Simulation summary

Al2GaInP4 in P-42m, no. 111, +2.4% uniaxial strain along [001], other dimensions held | hybrid DFT (HSE06) | computed direct band gap 2.257 eV | elastic strain energy 5.433 meV per atom | stress along the uniaxial loading direction (positive for tension) 2.988 GPa
CaCuLaPd in Amm2, no. 38 | DFT (PBEsol) | lowest optical-branch frequency at the BZ center (negative for an imaginary mode) 92.26 cm^-1 | e-ph coupling constant 0.374 | electronic MFP λ_e (T = 300 K) 5.558 nm
Sc2MnIr2Sn in P-3m1 | PBEsol+DMFT | computed bandgap energy 0.00 eV
Ag3Cu in I4/mmm, no. 139, on the lattice of Pd3Cu | MGGAC | electronic density of states near the Fermi level (within about 0.2 eV) 0.248 states/eV per atom | Fermi velocity averaged over the Fermi surface 13.53 10⁵ m/s
Al2C2MoW3 in P3m1, no. 156 | PET-OMAD-S (machine-learned potential) | Hill shear modulus 74.68 GPa | polycrystalline Young's modulus (Hill) 195.6 GPa | C11 216.3 GPa | C12 101.4 GPa | C13 174.6 GPa | C33 336.4 GPa
BaHfSe3 in R-3c | SCAN+rVV10 | volume per atom 27.6 Å³/atom
ZrNbN2 in P4/mmm | DFT (r2SCAN) | cell length a 3.180 Å | c 4.503 Å | ρ 7.738 g/cm³ | average nearest-neighbor distance 2.248 Å | min. N–1NN distance 2.248 Å | maximum distance from N to its first-shell neighbors 2.252 Å
BeCu2GeSe4 in I-42m, no. 121 | DFT (r2SCAN) | cell length a 5.382 Å | c 11.21 Å | ρ 5.364 g/cm³ | average nearest-neighbor distance 2.319 Å